* alpha-quartz SiO2, F–F defect pair (F_O–F_O), charge +1, spin 1/2, about C1 symmetry, nucleus: O with 2 Si at 1.60 to 1.63 Å, 1.6 Å from the atom with the most spin: r2SCAN on HSE06 geometries (remark: this charge is never the stable one; in a test radical the isotropic part was over 25% off the all-electron value) isotropic ¹⁷O hyperfine coupling a -50.0 MHz, axial ¹⁷O hyperfine coupling b (A∥ = a + 2b) -5.06 MHz